Compound	Symmetry	Theory	Average bond length from Ti to its 14 closest atoms [angstrom]	Average bond length from Hf to its 14 closest atoms [angstrom]
hafnium titanium palladium antimonide Hf2Ti4PdSb	Pm, no. 6	r2SCAN	3.049	3.059